Calculated properties

r²SCAN+rVV10 run on orthorhombic potassium trisulfide (K₂S₃) (space group Cmc2₁), (110) face finished: ionization potential = 4.02 eV